Calculated properties

Task: estimate the DFT-LDA result for ordered As₂Te₁.₅S₁.₅ [Cm] (remark: doubtful: it includes the strain energy of another functional's geometry).
Answer: excess enthalpy over a mechanical mixture of C2/m As₂Te₃ and C2/m As₂S₃ 15.14 meV per atom